First-principles data

- orthorhombic sodium lithium cadmium bromide NaLi₅CdBr₈ (No. 71): DFT (PBEsol) formation energy -1.53 eV per atom
- monoclinic yttrium gallium aluminum nitride Y₃GaAlN₅ (No. 8): DFT-LDA (remark: doubtful: it includes the strain energy of another functional's geometry) formation energy -1.47 eV per atom
- orthorhombic AuHg₃SO (No. 25): DFT-LDA (remark: doubtful: it includes the strain energy of another functional's geometry) formation energy -0.09 eV per atom
- CaHgP (P-62m): revPBE+D3(BJ) (remark: doubtful: it includes the strain energy of another functional's geometry) formation energy -0.61 eV per atom
- rhombohedral ordered Ga₀.₂₅Al₀.₇₅Sb (No. 160): DFT (PBE) formation energy -0.16 eV per atom
- rhombohedral Si₅CGe₄ (No. 160): DFT-LDA (remark: doubtful: it includes the strain energy of another functional's geometry) formation energy 0.25 eV per atom
- orthorhombic iron nickel phosphide Fe₃NiP₂ (No. 31): MACE-MPA-0 (machine-learned potential) formation energy -0.48 eV per atom
- monoclinic thallium aluminum bromide TlAlBr₄ (No. 12): rev-vdW-DF2 formation energy -1.21 eV per atom
- tetragonal yttrium aluminum nitride YAl₄N₅ (No. 87): DFT (PBEsol) formation energy -1.29 eV per atom
- TiBr3 (R-3), sheet, 1 layer: optB88-vdW (remark: doubtful: it includes the strain energy of another functional's geometry) formation energy -1.54 eV per atom
- trigonal SnGeSi (No. 156): DFT (PBE) (remark: doubtful: it includes the strain energy of another functional's geometry) formation energy 0.13 eV per atom
- monoclinic ordered Sc₀.₅Al₀.₅N (No. 12): DFT (PBEsol) formation energy -1.58 eV per atom